First-principles data

r2SCAN+rVV10 predicts that the reaction Ru(dmpd)* + H2 → RuH* + Hdmpd on a-TiO2:OH (4.1 per nm²) with O-Ru(dmpd)* from the O-H* + Ru(dmpd)2 → O-Ru(dmpd)* + Hdmpd step (1.46 nm² supercell) (remark: one patch of a glass that a learned potential made; the precursor's own reaction is doubtful) has a d(Ru–H) of the new bond in the product of 1.56 Å.
r2SCAN+rVV10 predicts that the reaction Ru(C5H5)(CO)2* + H2 → RuH(CO)2* + CpH on OH-terminated amorphous Ta2O5 (4.7 OH per nm²) carrying O-Ru(C5H5)(CO)2* formed via O-H* + RuCpEt(CO)2 → O-Ru(C5H5)(CO)2* + C2H6 (1.27 nm² supercell) (remark: one patch of a glass that a learned potential made; the slab has a lower form) has a d(Ru–H) of the new bond in the product of 1.55 Å.
r2SCAN+rVV10 gives the reaction Ru(EtCp)* + H2 → RuH* + EtCpH on AlN(0001), with NH2 on three in four of the top Al atoms and NH3 on the rest, carrying the product of N-H* + Ru(EtCp)(dmpd) → N-Ru(EtCp)* + Hdmpd (1.00 nm² supercell) (remark: a structure isn't fully relaxed; the polar slab has an unscreened field; the precursor's own reaction is doubtful) a d(Ru–H) of the new bond in the product of 1.63 Å.